Simulation summary

formula  symmetry  system  lab value  functional  result
NaAg3Bi2Ni4V6O24  C2/c, no. 15  -  -  r²SCAN+U  bulk modulus B 116 GPa
YNiSb  F-43m, no. 216  -  -  HSE06  computed smallest direct band-gap energy E_g,dir 1.50 eV
LN-type zinc metastannate  -  temperature: 300, bands: hse06, carriers: electrons, doping: 19  -  phonons at Γ and the response to a field (r²SCAN)  low-frequency dielectric constant used as input to AMSET 15.8; effective energy of the polar optical phonons 58 meV
Pb2BiSn2PTe4  Cm  (31-2) surface  -  r2SCAN  surface energy γ 0.23 J/m2
InGa3Sb4  P-43m, no. 215  -  -  r²SCAN+rVV10  shear modulus 30 GPa; Young's modulus 77 GPa
ZnInGa3ON4  R3m, no. 160  -  -  r²SCAN+rVV10  E_form -0.73 eV per atom
Y3GaN  Pm-3m, no. 221  -  -  r²SCAN with the coupling to phonons  electronic heat capacity coefficient calculated with r2SCAN, after any correction for spin-orbit interaction 5.40 mJ/(mol K²)
MgBe3Te4  I-42m, no. 121  -  -  r2SCAN  total magnetic moment per atom 0.00 μB/atom
Li2Be4CN2  P-3m1  -  -  HSE06+D3  computed smallest direct band-gap energy E_g,dir 4.84 eV; ρ 2.53 g cm⁻³; decomposition energy ΔE_d (compound minus competing phases) 27 meV per atom
Zr5Cu4  I4/mmm, no. 139  (100) surface  -  r2SCAN  electron work function 3.95 eV
cubic pyrochlore cadmium pyroniobate  -  -  density = 6.28 g/cm³ (cubic, 298 K)  HSE06  computed smallest direct band-gap energy E_g,dir 4.09 eV; computed band gap with SOC 3.59 eV; ρ 6.22 g cm⁻³; decomposition energy ΔE_d (compound minus competing phases) 13 meV per atom
Co15Al13  R-3, no. 148  -  -  r2SCAN  ρ 6.45 g cm⁻³; decomposition energy ΔE_d (compound minus competing phases) 24 meV per atom; atomization energy per atom 4.67 eV per atom; DOS at the Fermi level 0.46 per eV per atom